First-principles data

With r²SCAN + SOC, we obtain for electrons in BiS2 (C2/m) (remark: The undoped crystal's own electrons and holes change the coefficient by 10 μV/K or more up to 10¹⁸ per cm³ at 900 K, and the second set's often at heavier doping and lower temperature too. Those values hang on the gap, and on giving electrons and holes the same relaxation time. r2SCAN usually makes a gap too narrow. HSE06 gives these bands a gap of 1.23 eV) a Seebeck coefficient S at T = 300 K and doping concentration 1e+18 cm⁻³ of -402 μV/K, a Seebeck coefficient S at T = 300 K and doping concentration 1e+19 cm⁻³ of -220 μV/K, a Seebeck coefficient S at T = 300 K and doping concentration 1e+20 cm⁻³ of -110 μV/K and a Seebeck coefficient S at T = 300 K and doping concentration 1e+21 cm⁻³ of -48 μV/K.

With r²SCAN + SOC, we obtain for holes in Sr9Cu2Zn4O14 (C2/m) (remark: The holes are so heavy that they may hop rather than move in bands, which the calculation assumes) a Seebeck coefficient S at T = 300 K and doping concentration 1e+18 cm⁻³ of 697 μV/K, a Seebeck coefficient S at T = 300 K and doping concentration 1e+19 cm⁻³ of 499 μV/K, a Seebeck coefficient S at T = 300 K and doping concentration 1e+20 cm⁻³ of 301 μV/K and a Seebeck coefficient S at T = 300 K and doping concentration 1e+21 cm⁻³ of 109 μV/K.